Computed values

dissociation of adsorbed Al(CH$_{3}$)$_{2}$Cl into adsorbed Al(CH$_{3}$)Cl and CH$_{3}$ on Al-terminated Al$_{3}$Ti(110) with 15.0 preadsorbed F atoms per nm², periodic surface cell of 1.4 square nanometres / rev-vdW-DF2 (remark: this method missed its lab check on clean surfaces' barriers; the surface itself rearranges; the layer rearranges into a higher form than its reference, and a lower one may exist; the layer has a lower arrangement that the search missed; the barrier may be too high, as the path starts above the reactants' lowest state; may include a further rebuilding of the surface) / energy barrier for the surface reaction from the adsorbed initial state: 1.40 eV
the reaction SiBrN(CH3)2* → SiN(CH3)2* + Br* on Si-terminated ZrSi2(021) (axes c < a < b) / rev-vdW-DF2 (remark: this method missed its lab check; the barrier may be too low, as DFT didn't follow the whole path) / energy barrier for the surface reaction from the adsorbed initial state: 0.12 eV